Computed values

Task: estimate the r2SCAN+rVV10 result for a single Pt atom adsorbed on Ta(110) (adsorbed without reacting with the surface) (remark: this method missed its lab check).
Answer: adatom adsorption energy vs. free atom, sign chosen so that positive means bound 7.58 eV

Q: What does HSE06 on r2SCAN geometries give for vacancy-assisted copper migration in hafnium(IV) carbide (HfC) (space group Fm-3m, No. 225) (on the Hf sublattice, in a pair with one Hf vacancy) (remark: not checked against measurements; a lower path may be missing; a hybrid on so coarse a k-mesh is unreliable in a metal; activation energies built on it missed their lab check)?
A: The 3D migration barrier is 5.90 eV.

Task: estimate the r²SCAN result for Ni diffusion along the Σ5(310)[001] STGB in fcc Ag (remark: this method missed its lab check).
Answer: energy penalty for substitutional occupancy by Ni relative to its most stable state there 0.26 eV, energy of the Ni–vacancy complex on Ag sites above the most stable Ni configuration there 0.77 eV and ΔE_int for Ni (interstitial or interstitialcy, relative to the most stable Ni state there) 0.00 eV

Q: What does r2SCAN+rVV10 give for the reaction HfCl4 → HfCl3* + Cl* at a full inhibitor layer of methanesulfonic acid (bound by MeSO3H + OH* → CH3SO3* + H2O; 4.2 per nm²), less one molecule per cell, on amorphous HfO2 with 6.7 OH/nm² (1.19 nm² of surface per supercell) (remark: one patch of a glass that a learned potential made; the reference layer relaxed to a lower form)?
A: The shorter of the two reacting Hf-O distances at the TS is 2.19 Å, the longer forming-or-breaking Hf-O distance at the TS is 2.38 Å, the shorter of the two reacting Cl-Hf distances at the TS is 2.65 Å and the longer forming-or-breaking Cl-Hf distance at the TS is 2.96 Å.

Q: What does rev-vdW-DF2 give for the reaction Ta(NH3)I4* → Ta(NH2)I4* + H* on N-terminated ε-TaN(10-11) (remark: this method puts whole depositions too far uphill)?
A: The ΔE_rxn (species adsorbed separately) is -1.25 eV.

Q: What does a mean-field microkinetic model on rev-vdW-DF2 (worse than guessing on published processes) give for a thermal ALD recipe for Al3Ti that doses TiBr4, Al(N(CH3)2)3 and H2 in that order onto the Al-terminated Al3Ti(110) substrate (doses: 10 Pa for 2 s then 100 Pa for 10 s then 100 Pa for 10 s, with 5 s purges) (remark: this model missed its lab check; saturation is unsure, as dense layers rebuild the surface; no growth of Al3Ti, with solid TiC favoured; that may be false, as this functional puts deposition too far uphill; not yet steady)?
A: The net GPC (Al, 100 °C) is 0.00 atoms/nm² and the net GPC (Ti, 100 °C) is 0.00 atoms/nm².

Task: estimate the r2SCAN+rVV10 result for CO2 on the clean Ti-terminated TiN(111) surface (coverage 1.08 per nm², reacted: split into CO (on Ti) and O (on Ti), 1 C-O bond opened) (remark: this method missed its lab check; the slab's magnetism is unchecked; the slab's magnetism is probably much exaggerated; other products may be lower).
Answer: reaction energy for chemisorption from the gas, with reaction at the surface (negative = exothermic) -5.86 eV

Task: estimate the r²SCAN result for a palladium atom occupying an aluminum lattice site (Pd_Al) in α-aluminum(III) oxide (net spin moment: 0 μB for charge +1, 1 μB for charge 0) (remark: such values missed their lab check).
Answer: reorganization energy in charge state +1, from the optimized geometry of charge state 0 1.18 eV, Huang–Rhys factor in charge state +1, starting from the geometry of charge state 0 16, effective mode energy in charge state +1, one-dimensional +1/0 configuration coordinate 65 meV, reorganization energy in charge state 0, from the optimized geometry of charge state +1 1.29 eV, Huang–Rhys factor in charge state 0, starting from the geometry of charge state +1 18 and effective mode energy in charge state 0, one-dimensional +1/0 configuration coordinate 63 meV

Q: What does detailed balance with unit sticking on rev-vdW-DF2 give for the C2H2/Ir(111) adsorption system (remark: this method missed its lab check on binding energies)?
A: The log₁₀ of the desorption rate coefficient in s⁻¹ at 200 °C is -14.7, the log₁₀ of the desorption rate coefficient in s⁻¹ at 300 °C is -9.2 and the log₁₀ of the desorption rate coefficient in s⁻¹ at 400 °C is -5.3.

Task: estimate the scalar-relativistic r2SCAN result for an isolated pair of neutral F and Sc atoms (lowest electronic state found, the interaction energy over the bare nuclei's repulsion) (remark: not checked against measurements).
Answer: Coulomb screening function at an internuclear distance of 0.4 Å 0.127, Coulomb screening function at an internuclear distance of 0.45 Å 0.106, Coulomb screening function at an internuclear distance of 0.5 Å 0.0867, Coulomb screening function at an internuclear distance of 0.6 Å 0.0558, Coulomb screening function at an internuclear distance of 0.7 Å 0.0359 and Coulomb screening function at an internuclear distance of 0.8 Å 0.0235

Task: estimate the binary-encounter-Bethe (BEB) theory on Hartree-Fock orbitals with an ωB97M-V threshold result for gaseous Ru(Me-amd)(CO)2 (name: dicarbonyl(N,N'-dimethylacetamidinato)ruthenium) (remark: not checked against measurements; Hartree-Fock's electronic state may differ from DFT's).
Answer: k_iz (Maxwellian, T_e = 2 eV) 8.6e-16 m³/s, k_iz (Maxwellian, T_e = 3 eV) 5.3e-15 m³/s, k_iz (Maxwellian, T_e = 5 eV) 3.1e-14 m³/s and k_iz (Maxwellian, T_e = 10 eV) 1.6e-13 m³/s

Q: What does r2SCAN-D4//ωB97X-D3(BJ) give for the gas-phase dissociative electron attachment e⁻ + InH(NMe2)2 → InH(NMe2)⁻ + NMe2 (remark: not checked against measurements)?
A: The thermodynamic threshold (T = 0 K) is 0.58 eV.

Task: estimate the r2SCAN+rVV10 result for polar o-phase HfO2 (Pca2_1) doped with Y on 6.25% of cation sites, with 1.56% of the O sites vacant for charge compensation and a further 1.56% vacant uncompensated (stress-free, one Hf30Y2O62 SQS, monodomain, 1 = long axis, 3 = polarization direction with fluorite as the nonpolar reference) (remark: not checked against measurements).
Answer: d33 piezoelectric coefficient -2.6 pm/V, d31 piezoelectric coefficient -1.7 pm/V, d32 piezoelectric coefficient -1.9 pm/V, d15 piezoelectric coefficient -1.9 pm/V, d24 piezoelectric coefficient 7.1 pm/V and piezoelectric strain coefficient d33,f of a laterally clamped film, along c -3.74 pm/V

Task: estimate the rev-vdW-DF2 result for the reaction CoCp(CO)2* → CoCp(CO)* + CO* on Al/Co-terminated CoAl(110) (remark: this method puts whole depositions too far uphill; the program warned about an electronic state).
Answer: ΔE_rxn (species adsorbed separately) -0.75 eV

Q: What does LAK + defect scattering theory give for a tungsten atom occupying a titanium lattice site (W_Ti) in titanium monosilicide (TiSi) (space group Pnma, No. 62) (remark: not checked against measurements; only the initial slope, as a whole at.% may add far less)?
A: The orientationally averaged specific residual resistivity (dilute limit) is 25.3 μΩ cm per at.%.

Task: estimate the r2SCAN on r2SCAN+rVV10 geometries result for a surface W atom (bonded to 10 W, and to C of the adsorbate; level with the adsorbate-free surface's top heavy atom; one of 2 alike) beside reacted Mo(CO)6 (split into C5MoO5 (on W) and CO (on W)) on pristine W(110) (θ = 0.88 nm⁻²) (remark: other products may be lower).
Answer: ground-state Bader charge of W 0.07 e and Bader charge of W with the core hole (hole charge included) -0.50 e

Q: What does DD-PBE0 on r2SCAN+rVV10 geometries give for perovskite SrTiO3 ((111) film at +0.5% biaxial strain, space group Cc) (remark: not checked against measurements; its symmetry isn't settled)?
A: The calculated E_g is 3.46 eV.

Q: What does CCSD(T)//ωB97X-D3(BJ) give for the gas-phase dissociation CoCl2(NH2) → CoCl2 + NH2 (remark: not checked against measurements)?
A: The bond strength (BDE, 0 K) is 1.43 eV.

Q: What does LDA give for antipolar orthorhombic (Pbca) ZrO2 with Gd on 12.5% of the cation sites, Ge on 6.25% of the cation sites and compensating vacancies on 3.12% of the O sites (stress-free, one quasi-random Zr26Gd4Ge2O62 cell) (remark: not checked against measurements; the polar phase is strongly distorted)?
A: The total energy relative to the ferroelectric orthorhombic phase (Pca21) is 3.1 meV per formula unit.

Q: What does RPBE give for V_O defect in the interface region of a-HfO2 on a-InGa3Zn2O8 (1.0 Å into the amorphous HfO2 from interface 1, total charge 0, reaction: the O vacancy + H2 → 2 H on its cations) (remark: one path at one site in one model; the H2 is bound to the site; not checked against measurements)?
A: The apparent reaction barrier measured from the isolated neutral site and gaseous H2 is 0.55 eV and the energy of the final state with respect to the neutral site plus free H2 is -0.78 eV.

Task: estimate the ωB97X-D3(BJ) result for gaseous CrO2F⁻ (triplet, anion of: fluorodioxochromium).
Answer: Cr–O distance (center to ligand) 1.609 Å, d(Cr–F) 1.841 Å, angle between the Cr–F and Cr–O bonds 117 deg and bond angle ∠(O–Cr–O) 126 deg

Task: estimate the DD-PBE0 result for an interstitial O2 molecule in amorphous In-Ga-Zn oxide (In:Ga:Zn = 2:1:2) (at a site beside a void where it rests at charge 0 as a triplet O2 molecule, with O bonded to Zn at 2.45 Å, and O bonded to no metal) (remark: a learned potential made the glass; not checked against measurements, and a related check on crystals missed; one site in one model; includes a lasting rearrangement of the glass).
Answer: (0/2-) defect level below the bottom of the conduction band 0.82 eV and (0/1-) defect level below the bottom of the conduction band 1.03 eV

Task: estimate the rev-vdW-DF2//r2SCAN+rVV10 result for the etch step (*O)2Si(OH)2 + H2O(g) → (*O)Si(OH)3 + *OH (H2O breaking the Si-O back bond; once the site has reacted with 1 H2O) on amorphous SiO2 with a surface OH density of 4.1 nm⁻² (scission of the 1.63 Å bond at the Si with starting Si-O bonds of 1.61, 1.63, 1.63 and 1.63 Å, in-plane cell area 1.45 nm²) (remark: not checked against measurements; one patch of a glass that a learned potential made; one site of one small amorphous model; the surface is metastable, as it has a lower form).
Answer: energy change on adsorption of the intact reactant (negative if bound) -0.73 eV, E(product) − E(separated reactants) -0.22 eV and reaction energy from separated reactants to product at the most favorable site found -0.39 eV

Q: What does r2SCAN ΔSCF on r2SCAN+rVV10 geometries give for an F atom (bonded to Mo, and to Mo of the surface; F-Mo 1.96 Å, F-surface Mo 2.23 Å; one of 2 alike) of intact adsorbed MoF6 on pristine Mo(110) (θ = 0.89 nm⁻²) (remark: its lab check passed, but had no case like this; at best metastable, as a reacted form is lower)?
A: The F 1s core-level binding energy (CLBE, Fermi-level reference, aligned to one measured peak) is 684.96 eV.

Task: estimate the ωB97M-V/SMD//B3LYP-D4 result for water-induced Si–F bond rupture facilitated by NH3 in Si(OSiH3)3–F (a cluster mimicking fluorinated SiO2) under aqueous conditions (3 added explicit waters, c(etchant) = 1 mol/L, along the associative path) (remark: this method missed its lab check).
Answer: reactant-complex free energy at 25 °C, referenced to the free reactants 29.4 kJ/mol, ΔG‡(TS1) vs. separated reactants (Si–O formation, 25 °C) 47.7 kJ/mol, relative Gibbs energy of intermediate 1 (adduct, 25 °C, separated reactants = 0) 38.2 kJ/mol, G(INT2, adduct) − G(separated reactants) at 25 °C 11.2 kJ/mol, Gibbs free energy change from the isolated reactants to transition state 3 (silicon–fluorine bond scission) at 25 °C 25.3 kJ/mol and G_rel of the product complex (25 °C, reference: infinitely separated reactants) 5.9 kJ/mol

Q: What does B3LYP-D4/C-PCM with 12 explicit outer waters give for [MoCl(OH)3(H2O)2]- (solvent: water) (six-coordinate octahedral, total spin 3/2)?
A: The average Mo–Cl bond length is 2.555 Å, the mean bond length ⟨Mo–OH⟩ is 2.085 Å, the mean bond length ⟨Mo–O_w⟩ is 2.205 Å, the number of hydrogen bonds accepted from the solute by outer-shell water molecules is 5 and the number of hydrogen bonds accepted from outer-sphere water molecules is 8.

Q: What does RPBE//rev-vdW-DF2 give for SiH2I2_ad on the mixed Ni–Si termination of NiSi(111) already covered by Si adatoms at an areal density of 2.6 nm⁻² (slab area 1.16 × 10⁻¹⁴ cm² per cell) (remark: the same calculation in rev-vdW-DF2 missed its lab check on clean surfaces)?
A: The ΔE_ads (negative for stable adsorption) is 0.28 eV.

Task: estimate the rev-vdW-DF2//r2SCAN+rVV10 result for the reaction GaCH3(g) + H* → GaH(CH3)* (insertion in a surface bond) at a surface Si atom on hydrogen-covered Si(001) with a (2×1) reconstruction (simulation box cross-sectional area: 2.36 nm2) (remark: not checked against measurements).
Answer: ΔE‡ relative to the adsorbed reactants 0.79 eV, transition-state energy relative to the separated reactants 0.18 eV and reverse activation energy 1.26 eV

Q: What does r2SCAN+rVV10 give for a free-standing (101) film of 4 cation layers cut from anatase (I41/amd) TiO2 (at -2% biaxial strain, bare) (remark: not checked against measurements)?
A: The ECN of cation layer 1 from each surface, averaged over the two sides is 5.1 and the ECN of cation layer 2 from each surface, averaged over the two sides is 5.9.

Task: estimate the r²SCAN result for a bismuth atom occupying a silicon lattice site (Bi_Si) in beta-trisilicon tetranitride (space group P63/m, No. 176) (net spin moment: 1 μB for charge -2, 0 μB for charge -3) (remark: it has rearranged away from the named sites).
Answer: mass-weighted lattice relaxation ΔQ between the -2 and -3 charge states 3.93 amu^½ Å and maximum atomic displacement between charge states -2 and -3 0.68 Å

Task: estimate the r²SCAN result for an As vacancy near the interface of Al2O3 on cation-terminated In0.5Ga0.5As(001) (cation-terminated In0.5Ga0.5As(001)/Al2O3, lower face, interface 2, 1.9 Å inside the In0.5Ga0.5As, 2 Ga + 2 In site coordination) (remark: one site in one model; one charge is only metastable; includes a wider rearrangement of the stack; the defect moves or rebonds away from this site; the same calculation in HSE06 missed its lab check).
Answer: +3/+1 trap level above the In0.5Ga0.5As valence band edge -0.13 eV and +2/+1 trap level above the In0.5Ga0.5As valence band edge -0.42 eV

Q: What does RPBE give for P at the Mo(110)/TiN(111) coincidence interface with Ti-terminated TiN (A = 0.98 nm² per solute, coincidence lattice of 14:13 surface meshes, azimuthal rotation 0.8°, TiN strained by 0.2% and -2.7%) (remark: the same calculation in r2SCAN missed its lab check; an idealized interface, with no sites tried inside the TiN)?
A: The Rice-Wang change in cleavage work per impurity atom (negative when embrittling), impurity left on the TiN side of the cleaved interface is -1.40 eV.